First-principles data

formula & case & theory & remark & activation energy for migration of the S–vacancy pair on Rh sites along [$\bar{1}$01] [eV] & activation energy for migration of the S–vacancy pair on Rh sites along [1$\bar{2}$1] [eV] \\
\hline
S diffusion along the Rh(111)/N-terminated TiN(111) coincidence interface & 16:13 heterointerface supercell, azimuthal angle 13.9°, misfit strain of -0.4% and -0.4% accommodated in TiN & DFT-PBEsol & the same calculation in r2SCAN missed its lab check; an idealized interface & 0.97 & 0.97 \\